Simulation summary

rhombohedral BiAlO$_3$ | r2SCAN+rVV10 | shear modulus μ: 79 GPa | modulus of elasticity: 200 GPa
Ni20InSn2B6 (Fm-3m) | r2SCAN | shear modulus μ: 85 GPa | modulus of elasticity: 228 GPa
ZnNi$_2$O$_3$(O$_2$) (C2/m), (20-1) surface | r2SCAN | E$_{vac}$ − E$_F$: 5.87 eV
Cu2Al2O5 (Pna21) | r2SCAN+U | D$_{calc}$: 5.18 g/cm^3 | energy above the lowest-energy combination of other phases: 94 meV atom⁻¹
LiAg3Ta4O12 (R3) | r2SCAN | enthalpy of formation: -2.39 eV atom⁻¹
Ba$_3$Ta$_3$O$_{10}$ (C2/m) | r2SCAN | surface energy γ of the lowest-energy face in its most stable termination: 0.36 J/m^2
Sc$_2$WO$_6$ (P-31m) | r2SCAN | D$_{calc}$: 6.05 g/cm^3 | energy above the lowest-energy combination of other phases: 112 meV atom⁻¹ | cohesive energy of the solid: 6.77 eV atom⁻¹
AuHf30SbC15TeBr28 (Cm), (001) surface | r2SCAN | surface energy γ: 0.07 J/m^2
Sr$_2$NiBi (Pnma) | PBEsol (remark: the magnetic order is undecided) | highest magnetic moment on any atom: 0.25 Bohr magnetons | magnetization: 0.03 T | magnitude of the spin polarization at the Fermi level: 47 % | FM stabilisation energy against the most favourable competing order: 1 meV per magnetic atom
Cu4Ti3O8 (R-3m) | r2SCAN | volume: 11.7 Å³ per atom
cubic lead(II) titanate(100) surface | r2SCAN+rVV10 (remark: the crystal distorts in a learned potential) | electron affinity χ from a semilocal functional: 3.59 eV | ionization energy (IE) calculated with a semilocal XC functional: 5.49 eV [experiment: PbTiO3 (P4mm): ionisation energy 6.9 eV (valence band maximum relative to vacuum)]
Ag$_3$PTe$_4$ (Pmn2$_1$) | r2SCAN+rVV10 | volume: 29.7 Å³ per atom